Computed values

ordered Na$_{0.5}$Li$_{0.5}$Cl (space group P4/mmm, No. 123) was studied in HSE06@PBE, where its theoretical bandgap energy equals 6.9 eV.
ordered Mg$_{0.5}$Hg$_{0.5}$Se (space group R3m, No. 160) was studied in HSE06@PBE, where its theoretical bandgap energy equals 1.0 eV.
ordered SrZr$_{0.5}$Ti$_{0.5}$O$_{3}$ (space group I4/m, No. 87) was studied in SevenNet-0 (machine-learned potential), where its volume per atom equals 13 Å³/atom.
Within SevenNet-0 (machine-learned potential), Cl$_\text{F}$ in calcium lead fluoride (Ca$_{3}$PbF$_{8}$) (space group Pm$\bar{3}$m, No. 221) (on 1 of 16 sublattice sites) is found to have a substitution energy E$_{sub}$ of 2.8 eV.
Within rVV10, AlN (space group P-6m2) is found to have a theoretical bandgap energy of 1.9 eV. Measurements on AlN (adamantine, P63mc) find a band gap of 6.2 eV (300 K).
Within GGA-PBE, H$_\text{i}^{×}$ in LiPdO$_{6}$Cl (space group P312, No. 149) (27-atom cell, μ$_{i}$ = μ$_{i}$(pure element)) is found to have a formation enthalpy of -1.4 eV.
Within rev-vdW-DF2, an atomically thin sheet of ordered W$_{0.5}$Mo$_{0.5}$SeTe (space group Pm, No. 6) (2-layer-thick film) is found to have a mean nearest-neighbor separation of 2.604 Å, an out-of-plane distance between the outermost atoms of 10.76 Å and an average spacing between neighboring layers of 6.973 Å.
Within r²SCAN, Cd$_\text{Ga}$ (6-fold site) in Pt$_{2}$Ga$_{3}$ intermetallic (space group P$\bar{3}$m1, No. 164) (5.56% Cd doping) is found to have an electronic density of states near the Fermi level (within about 0.4 eV) of 0.222 states/eV per atom.
Within GGA-PBEsol, the Al$_{5}$InP$_{3}$As$_{3}$(0 1 0) surface (space group Cm, No. 8) (t$_{film}$ = 12.0 Å) is found to have an ionization potential of 5.4 eV.
BiSb3Se5S (space group Pm) was studied in PBEsol0 (remark: doubtful: it includes the strain energy of another functional's geometry), where its mixing enthalpy with respect to Cm BiSb$_{3}$Se$_{6}$ and Cm BiSb$_{3}$S$_{6}$ equals 4.321 meV/atom.
The (100) surface of LaNi2P2 (space group I4/mmm) (4.0 Å film) was studied in r²SCAN (remark: doubtful: it includes the strain energy of another functional's geometry), where its E$_{surf}$ equals 1.4 J/m^2.
the Al$_{3}$As$_{2}$Sb(11$\bar{2}$0) surface (space group P3m1, No. 156) (t$_{film}$ = 10.3 Å) was studied in r²SCAN, where its electron affinity χ equals 4.4 eV.
Within GGA-PBEsol, the Al$_{2}$B$_{3}$As$_{5}$(11$\bar{2}$0) surface (space group R3m, No. 160) (t$_{film}$ = 3.6 Å) is found to have a mean nearest-neighbor separation of 2.068 Å, a separation of the film's two opposite outermost atomic planes of 2.786 Å and a smallest interatomic separation of 1.965 Å.
Within r2SCAN+rVV10, an atomically thin sheet of rhombohedral MoS$_{2}$ (3-layer-thick film) (remark: doubtful) is found to have a CBM effective mass of 0.73 m_0.
Within GGA-PBEsol, a (0 1 0) slab of vanadium molybdenum hydride (VMoH) (space group Cm, No. 8) (t$_{film}$ = 6.3 Å) (remark: doubtful: it includes the strain energy of another functional's geometry) is found to have an E$_{surf}$ of 2.9 J/m^2.
Within rev-vdW-DF2, δ′-NbN (space group P6$_{3}$/mmc, No. 194) is found to have an electronic density of states near the Fermi level (within about 0.2 eV) of 0.205 states/eV per atom and a mean magnitude of the group velocity on the Fermi surface of 4.486 10⁵ m/s.
ordered Zr$_{0.75}$Ti$_{0.25}$PdSn (space group P$\bar{4}$3m, No. 215) was studied in r²SCAN, where its volume per atom equals 21 Å³/atom.
Within SevenNet-l3i5+D3(BJ) (machine-learned potential), Vac$_\text{O}^{×}$ (site 2 of 5) in Ba$_{3}$Sr$_{2}$Ta$_{2}$Nb$_{2}$O$_{15}$ (space group P3m1, No. 156) (24-atom cell, μ$_{i}$ = μ$_{i}$(pure element)) is found to have a formation enthalpy of 6.2 eV.
The (0001) surface of VGe2 (space group P6222) (10.9 Å film) was studied in GGA-PBEsol, where its electronic density of states near the Fermi level (within about 0.2 eV) equals 0.775 states/eV per atom, its DOS spin polarization near E$_{F}$ equals 5.49 % and its maximum site-projected spin moment equals 1.226 Bohr magnetons.
Within HSE, the ordered Sc$_{0.25}$In$_{0.25}$Al$_{0.5}$N(11$\bar{2}$0) surface (space group P3m1, No. 156) (t$_{film}$ = 6.6 Å) is found to have an ionization potential of 5.4 eV.
Within GGA-PBE, a (11$\bar{2}$0) slab of strontium zinc nitride (SrZn$_{2}$N$_{2}$) (space group P$\bar{3}$m1, No. 164) (t$_{film}$ = 3.6 Å) is found to have an electron affinity χ of 2.7 eV.
Li2AgNbS4 (space group P-42m) was studied in PET-MAD-S 1.6+D3(BJ) (machine-learned potential) (remark: doubtful: the cell and its end members may not have kept one structure), where its mixing enthalpy with respect to P$\bar{4}$3m Li$_{3}$NbS$_{4}$ and P$\bar{4}$3m Ag$_{3}$NbS$_{4}$ equals -13.66 meV/atom.
A slab cut parallel to the (10$\bar{1}$0) plane of ordered Ga$_{0.5}$Al$_{0.5}$ (~8 Å thick ({211} of the parent cubic lattice)) was studied in GGA-PBEsol, where its electron work function equals 4.2 eV.
Within PET-OMat-S (machine-learned potential), the ThCr2Si2-type BaRu$_{2}$As$_{2}$(1 0 1) surface (space group I4/mmm, No. 139) (t$_{film}$ = 7.9 Å) is found to have an E$_{surf}$ of 1.1 J/m^2.
A (100) film of SnBi (about 9 Å thick) was studied in GGA-PBEsol (remark: doubtful), where its electronic density of states near the Fermi level (within about 0.2 eV) equals 0.509 states/eV per atom.
Within MACE-MPA-0 (machine-learned potential), the SnGe$_{2}$SeTe$_{2}$(11$\bar{2}$0) surface (space group P3m1, No. 156) (t$_{film}$ = 8.3 Å) is found to have an E$_{surf}$ of 0.2 J/m^2.
Within PBE+rVV10L, HfZr3C3N (space group C2/m) is found to have an electronic density of states near the Fermi level (within about 0.4 eV) of 0.202 states/eV per atom.
Within GGA-PBEsol, ordered Mg$_{0.25}$Cd$_{0.5}$Zn$_{0.25}$S (space group Pm, No. 6) (-1.2% in-plane biaxial strain, (001)-oriented (hexagonal parent {10-10})) is found to have a unit-cell edge length a of 6.464 Å, a b-axis lattice constant of 3.950 Å and a c of 7.045 Å.
A (11$\bar{2}$0) slab of CoPd intermetallic (space group P$\bar{6}$m2, No. 187) (t$_{film}$ = 9.3 Å) was studied in GGA-PBEsol, where its magnetic moment equals 1.1 Bohr magnetons per atom.
Within GGA-PBE, Pd$_\text{Zn}^{×}$ in PdZnAl$_{4}$ intermetallic (space group I222, No. 23) (24-atom simulation cell, -1.2% equibiaxial strain parallel to (100)) is found to have an electronic density of states near the Fermi level (within about 0.4 eV) of 0.353 states/eV per atom.
Within LDA, strontium cadmium zinc arsenide (SrCdZnAs$_{2}$) (space group P3m1, No. 156) (remark: doubtful: it includes the strain energy of another functional's geometry) is found to have an enthalpy of formation of -0.6 eV atom⁻¹.
Within LDA, the (100) surface of ZrTiSi2 (space group P21/m) (15.4 Å film) is found to have an electron work function of 3.9 eV.